Calculated properties

CaC2-type BaO2
functional: PBE0
calculated band gap: 4.48 eV

Mn2FeSi (111) surface (space group F-43m, cubic)
functional: DFT-r2SCAN
surface energy γ: 2.29 J m-2

Nd5Ni2Sb (102) surface (space group I4/mcm, tetragonal), spin-paired calculation
functional: DFT-r2SCAN
electron work function: 3.00 eV

HgCdO2 (space group C2/m, monoclinic)
functional: HSE06+D3
calculated minimum direct band gap: 2.09 eV
calculated E_g^SOC: 2.10 eV
crystal density: 9.49 g/cm^3
decomposition energy (negative if stable): -10 meV per atom